SrCa5HfO8 in Immm; LDA; theoretical band gap: 3.84 eV
HfFeMnSi2 in I-4m2, (100) face, 3.7 Å thick; HSE06; theoretical band gap: 0.00 eV
Zn2CuTa in P4mm, (110) face, 4.0 Å thick; vdW-DF-cx; theoretical band gap: 0.00 eV
PdPtFe2 in P4/mmm; PBEsol+SOC; theoretical band gap: 0.00 eV